Simulation summary

With r2SCAN, we obtain for Co2Rh3Pt2 (space group Cmmm) a states at the Fermi level per eV per atom of its element (Co 3d) of 0.92, a states at the Fermi level per eV per atom of its element (Rh 4d) of 1.12 and a states at the Fermi level per eV per atom of its element (Pt 5d) of 0.55.

Calculations on YSc5Al4 (space group P4/mmm) with r2SCAN yield a states at the Fermi level per eV per atom of its element (Y 4d) of 1.26, a states at the Fermi level per eV per atom of its element (Sc 3d) of 0.72 and a states at the Fermi level per eV per atom of its element (Al 3p) of 0.15.

With r2SCAN, we obtain for Cr2GaC (space group R3m) a states at the Fermi level per eV per atom of its element (Cr 3d) of 0.76, a states at the Fermi level per eV per atom of its element (Ga 4s) of 0.027, a states at the Fermi level per eV per atom of its element (Ga 4p) of 0.099 and a states at the Fermi level per eV per atom of its element (C 2p) of 0.10.

With r2SCAN, we obtain for Y2Ir4InSi3 (space group P-4m2) a states at the Fermi level per eV per atom of its element (Y 4d) of 0.71, a states at the Fermi level per eV per atom of its element (Ir 5d) of 0.48, a states at the Fermi level per eV per atom of its element (In 5s) of 0.040, a states at the Fermi level per eV per atom of its element (In 5p) of 0.48 and a states at the Fermi level per eV per atom of its element (Si 3p) of 0.41.

With r2SCAN, we obtain for Pt5GaBi (space group P4/mmm) a states at the Fermi level per eV per atom of its element (Pt 5d) of 0.32, a states at the Fermi level per eV per atom of its element (Ga 4s) of 0.016, a states at the Fermi level per eV per atom of its element (Ga 4p) of 0.16, a states at the Fermi level per eV per atom of its element (Bi 6s) of 0.11 and a states at the Fermi level per eV per atom of its element (Bi 6p) of 0.071.

Calculations on ScRhIr6 (space group Fm-3m) with r2SCAN yield a states at the Fermi level per eV per atom of its element (Sc 3d) of 0.25, a states at the Fermi level per eV per atom of its element (Rh 4d) of 0.62 and a states at the Fermi level per eV per atom of its element (Ir 5d) of 0.63.

Calculations on Ca3Ga4Al7 (space group C2/m) with r2SCAN yield a states at the Fermi level per eV per atom of its element (Ca 3d) of 0.24, a states at the Fermi level per eV per atom of its element (Ga 4s) of 0.027, a states at the Fermi level per eV per atom of its element (Ga 4p) of 0.19 and a states at the Fermi level per eV per atom of its element (Al 3p) of 0.17.

With r2SCAN, we obtain for LaAg10Zn2 (space group Fmmm) a states at the Fermi level per eV per atom of its element (La 5d) of 1.14, a states at the Fermi level per eV per atom of its element (La 4f) of 0.13, a states at the Fermi level per eV per atom of its element (Ag 4d) of 0.044 and a states at the Fermi level per eV per atom of its element (Zn 3d) of 0.008.

Calculations on Mn2CuZn6 (space group P6/mmm) with r2SCAN yield a states at the Fermi level per eV per atom of its element (Mn 3d) of 0.62, a states at the Fermi level per eV per atom of its element (Cu 3d) of 0.063 and a states at the Fermi level per eV per atom of its element (Zn 3d) of 0.007.

With r2SCAN, we obtain for NiCoPd2Te6 (space group R3) a states at the Fermi level per eV per atom of its element (Ni 3d) of 0.50, a states at the Fermi level per eV per atom of its element (Co 3d) of 0.73, a states at the Fermi level per eV per atom of its element (Pd 4d) of 0.37, a states at the Fermi level per eV per atom of its element (Te 5s) of 0.038 and a states at the Fermi level per eV per atom of its element (Te 5p) of 0.52.

With r2SCAN, we obtain for FeCuGe4 (space group I4/mcm) a states at the Fermi level per eV per atom of its element (Fe 3d) of 1.00, a states at the Fermi level per eV per atom of its element (Cu 3d) of 0.18, a states at the Fermi level per eV per atom of its element (Ge 4s) of 0.052 and a states at the Fermi level per eV per atom of its element (Ge 4p) of 0.18.

Calculations on Ni2RhPtSi2 (space group P4mm) with r2SCAN yield a states at the Fermi level per eV per atom of its element (Ni 3d) of 0.48, a states at the Fermi level per eV per atom of its element (Rh 4d) of 0.42, a states at the Fermi level per eV per atom of its element (Pt 5d) of 0.13 and a states at the Fermi level per eV per atom of its element (Si 3p) of 0.20.